Calculated properties

## CCo₂GeLa₂Sn [Cm]
r2SCAN results
46 component of the elastic stiffness tensor in Voigt notation: 20.4 GPa

## Ir₉ZnZr₂ [P4/mmm]
r2SCAN results
g(E_F): 0.83 per eV per atom

## Hf(HPO₄)₂·H₂O [P2₁/c]
r2SCAN+rVV10 results
44 component of the elastic stiffness tensor in Voigt notation: 26.3 GPa
55 component of the elastic stiffness tensor in Voigt notation: 27.3 GPa
66 component of the elastic stiffness tensor in Voigt notation: 46.4 GPa
15 component of the elastic stiffness tensor in Voigt notation: -8.6 GPa
25 component of the elastic stiffness tensor in Voigt notation: 9.8 GPa
35 component of the elastic stiffness tensor in Voigt notation: 2.1 GPa

## ordered YAgGe₀.₅Si₀.₅ [P6̄m2]
r2SCAN results
ΔE_f: -0.62 eV atom⁻¹